First-principles data

- parallel bilayer of InSe in AbbA AbbA stacking, ε_xx = ε_yy = +2%, atomic planes listed from the bottom, A/B/C for anions and a/b/c for cations: HSE06-D3(BJ) on r2SCAN+rVV10 geometries (remark: not checked against measurements; sensitive to the layer spacing, which this method didn't relax) ΔE_stack w.r.t. AbbA BccB 150.88 meV per unit cell
- parallel bilayer of GaSe-type AlTe on InSe with its upper layer shifted 7/12 of the cell's long diagonal from AbbA AbbA stacking, sites lettered from the bottom, anions in capitals, strained to a common lattice, AbbA BccB is at 1/3: r2SCAN+rVV10 (remark: not checked against measurements) ΔE_stack w.r.t. AbbA BccB 11.63 meV per unit cell, interlayer distance between facing atomic planes 3.427 Å, electrostatic potential step Δφ across the slab (vacuum above minus below) 109.4 mV
- bilayer of GaSe-type In2SSe (S-In-In-Se from the bottom) on InSe midway between AbbA BccB and AbbA CaaC stacking, stacking sequence read from the bottom up, capital letters denote anions, lattice-matched by strain: HSE06-D3(BJ) on r2SCAN+rVV10 geometries (remark: not checked against measurements; sensitive to the layer spacing, which this method didn't relax) ΔE_stack w.r.t. AbbA BccB 29.86 meV per unit cell